First-principles data

Crystal & Symmetry & Functional & Remark & Result \\
\hline
C$_6$H$_3$O$_3$NI$_2$ & P$\bar{1}$ & r²SCAN+rVV10 & - & C$_{44}$ 9.6 GPa; C$_{55}$ 5.2 GPa; C$_{66}$ 17.7 GPa; C$_{14}$ 0.4 GPa; C$_{15}$ -1.3 GPa; C$_{16}$ -5.8 GPa \\
YCBr & C2/m & r²SCAN+rVV10 & - & C$_{44}$ 8.9 GPa; C$_{55}$ 11.0 GPa; C$_{66}$ 25.7 GPa; C$_{15}$ 4.7 GPa; C$_{25}$ -4.1 GPa; C$_{35}$ -0.7 GPa \\
CaSn(PO$_4$)$_2$ & C2/c & r2SCAN meta-GGA & - & C$_{11}$ 97.4 GPa; C$_{12}$ 40.0 GPa; C$_{13}$ 35.7 GPa; C$_{22}$ 207 GPa; C$_{23}$ 76.1 GPa; C$_{33}$ 149 GPa \\
CaMgAu4Sn2 & R-3m & r2SCAN meta-GGA & elastically unstable & C$_{11}$ 117 GPa; C$_{12}$ 62.0 GPa; C$_{13}$ 45.4 GPa; C$_{33}$ 57.9 GPa; C$_{44}$ -0.2 GPa; C$_{14}$ -8.5 GPa \\
Ba3SrRu2O9 & C2/c & r2SCAN meta-GGA & - & C$_{11}$ 143 GPa; C$_{12}$ 68.7 GPa; C$_{13}$ 75.3 GPa; C$_{22}$ 158 GPa; C$_{23}$ 71.8 GPa; C$_{33}$ 127 GPa \\
L10 silver antimony telluride & - & r²SCAN+rVV10 & - & C$_{11}$ 83.4 GPa; C$_{12}$ 61.9 GPa; C$_{13}$ 31.5 GPa; C$_{33}$ 125 GPa; C$_{44}$ 16.3 GPa; C$_{66}$ 45.6 GPa \\
BaSn$_5$ & Immm & r2SCAN meta-GGA & - & C$_{11}$ 78.0 GPa; C$_{12}$ 22.4 GPa; C$_{13}$ 40.2 GPa; C$_{22}$ 75.1 GPa; C$_{23}$ 21.4 GPa; C$_{33}$ 57.3 GPa \\
MnWO4 & P2/c & r²SCAN+U & - & C$_{46}$ -15.9 GPa \\
Sc$_4$TiRu$_5$ & P4/mmm & r2SCAN meta-GGA & - & C$_{11}$ 303 GPa; C$_{12}$ 96.7 GPa; C$_{13}$ 99.5 GPa; C$_{33}$ 290 GPa; C$_{44}$ 52.3 GPa; C$_{66}$ 55.0 GPa \\
CaYGe2 & Amm2 & r2SCAN meta-GGA & - & C$_{11}$ 141 GPa; C$_{12}$ 46.9 GPa; C$_{13}$ 20.9 GPa; C$_{22}$ 134 GPa; C$_{23}$ 30.9 GPa; C$_{33}$ 141 GPa \\
In$_3$Ga$_8$Al$_3$ & Immm & r2SCAN meta-GGA & - & C$_{11}$ 80.1 GPa; C$_{12}$ 48.5 GPa; C$_{13}$ 44.9 GPa; C$_{22}$ 75.1 GPa; C$_{23}$ 48.8 GPa; C$_{33}$ 73.1 GPa \\
Fe$_2$Co$_2$Ni$_2$GaAl & P$\bar{4}$m2 & r2SCAN meta-GGA & - & C$_{11}$ 337 GPa; C$_{12}$ 51.1 GPa; C$_{13}$ 156 GPa; C$_{33}$ 233 GPa; C$_{44}$ 144 GPa; C$_{66}$ 40.4 GPa \\
Zr$_5$Pb$_3$As & P6$_3$/mcm & r2SCAN meta-GGA & - & C$_{11}$ 213 GPa; C$_{12}$ 74.0 GPa; C$_{13}$ 61.5 GPa; C$_{33}$ 169 GPa; C$_{44}$ 65.2 GPa \\
V$_2$RhPt & Cmmm & r2SCAN meta-GGA & - & C$_{44}$ 143 GPa; C$_{55}$ 51.0 GPa; C$_{66}$ 142 GPa \\
C20H28Cd3N2O20 & P-1 & r²SCAN+rVV10 & - & C$_{11}$ 34.7 GPa; C$_{12}$ 31.1 GPa; C$_{13}$ 23.0 GPa; C$_{22}$ 92.5 GPa; C$_{23}$ 43.8 GPa; C$_{33}$ 76.1 GPa \\
Sr$_2$Pd$_4$P$_3$ & I$\bar{4}$m2 & r2SCAN meta-GGA & - & C$_{11}$ 158 GPa; C$_{12}$ 79.6 GPa; C$_{13}$ 73.3 GPa; C$_{33}$ 180 GPa; C$_{44}$ 41.4 GPa; C$_{66}$ 39.8 GPa \\
t-barium tetrafluorostannate & - & r²SCAN+rVV10 & - & C$_{11}$ 109 GPa; C$_{12}$ -0.3 GPa; C$_{13}$ 25.3 GPa; C$_{33}$ 35.6 GPa; C$_{44}$ 18.6 GPa; C$_{66}$ 15.2 GPa \\
CaLa$_2$FeO$_6$ & C2/m & r²SCAN+U & - & C$_{11}$ 230 GPa; C$_{12}$ 74.4 GPa; C$_{13}$ 94.6 GPa; C$_{22}$ 220 GPa; C$_{23}$ 113 GPa; C$_{33}$ 216 GPa \\
Y$_{12}$Co$_5$In & Immm & r2SCAN meta-GGA & - & C$_{44}$ 34.9 GPa; C$_{55}$ 31.5 GPa; C$_{66}$ 30.7 GPa \\
Nd$_5$Ir$_2$ & C2/c & r2SCAN meta-GGA & - & C$_{46}$ 0.5 GPa \\
Zn$_2$Ga$_5$Al$_4$ & P$\bar{1}$ & r2SCAN meta-GGA & - & C$_{45}$ -1.2 GPa; C$_{46}$ 0.2 GPa; C$_{56}$ -5.5 GPa \\
Y$_4$SbTeSe$_2$ & P2/m & r²SCAN+rVV10 & - & C$_{44}$ 63.2 GPa; C$_{55}$ 63.4 GPa; C$_{66}$ 43.4 GPa; C$_{15}$ -27.6 GPa; C$_{25}$ 27.1 GPa; C$_{35}$ 0.0 GPa \\
MnCu5Al6 & Immm & r2SCAN meta-GGA & - & C$_{11}$ 260 GPa; C$_{12}$ 112 GPa; C$_{13}$ 31.5 GPa; C$_{22}$ 152 GPa; C$_{23}$ 114 GPa; C$_{33}$ 244 GPa \\
Mn$_5$Sb(PO$_4$)$_6$ & P1 & r²SCAN+U & - & C$_{45}$ 4.1 GPa; C$_{46}$ -1.2 GPa; C$_{56}$ -5.1 GPa \\
BaCuCo2F8 & P-1 & r²SCAN+U & - & C$_{24}$ 11.1 GPa; C$_{25}$ 2.7 GPa; C$_{26}$ 15.7 GPa; C$_{34}$ 10.0 GPa; C$_{35}$ -1.0 GPa; C$_{36}$ 3.7 GPa \\
ordered Hg$_{0.5}$Cd$_{0.5}$Te & P3m1 & r²SCAN+rVV10 & - & C$_{11}$ 60.8 GPa; C$_{12}$ 36.8 GPa; C$_{13}$ 28.9 GPa; C$_{33}$ 72.7 GPa; C$_{44}$ 10.7 GPa; C$_{14}$ 0.2 GPa \\
Gd$_2$B$_5$ & P2$_1$/c & r2SCAN meta-GGA & - & C$_{46}$ -6.9 GPa \\
LaNi3Cu2 & P6/mmm & r2SCAN meta-GGA & - & C$_{11}$ 202 GPa; C$_{12}$ 105 GPa; C$_{13}$ 89.9 GPa; C$_{33}$ 250 GPa; C$_{44}$ 53.3 GPa \\
Mg$_2$ZnN$_2$ & I4/mmm & r2SCAN meta-GGA & - & C$_{11}$ 258 GPa; C$_{12}$ 14.7 GPa; C$_{13}$ 48.4 GPa; C$_{33}$ 377 GPa; C$_{44}$ 34.3 GPa; C$_{66}$ 45.3 GPa \\
La$_2$Pt$_2$Ge & Immm & r2SCAN meta-GGA & - & C$_{44}$ 23.2 GPa; C$_{55}$ 22.8 GPa; C$_{66}$ 33.2 GPa \\
Sc$_{12}$Ir$_3$Br$_{16}$ & P$\bar{1}$ & r²SCAN+rVV10 & - & C$_{11}$ 87.5 GPa; C$_{12}$ 8.5 GPa; C$_{13}$ 10.7 GPa; C$_{22}$ 21.9 GPa; C$_{23}$ 6.5 GPa; C$_{33}$ 23.6 GPa \\
Ca$_4$Co$_3$C$_5$ & P$\bar{1}$ & r2SCAN meta-GGA & - & C$_{11}$ 171 GPa; C$_{12}$ 30.6 GPa; C$_{13}$ 39.1 GPa; C$_{22}$ 132 GPa; C$_{23}$ 93.8 GPa; C$_{33}$ 114 GPa \\